First-principles data

FeCo2PtNi4 in P4mm, neutral Fe-on-Co antisite, 32-atom cell, from the pure elements by PET-OMat-S (machine-learned potential) => formation energy -0.10 eV